LiNa₄I₅ (space group R3̄m), +2% biaxial strain in the (11-20) plane by HSE06 → volume 33.5 Å³/atom
Nb₄SiC₂P (space group P6̄m2) by PBEsol → volume 13.5 Å³/atom
Li₂Na₂Rb₂SbP (space group Pm) by PET-MAD-S 1.6+D3(BJ) (machine-learned potential) → volume 30.5 Å³/atom
AuNi₄Pt₅ (space group P4/mmm) by PET-OMat-S (machine-learned potential) → volume 14.0 Å³/atom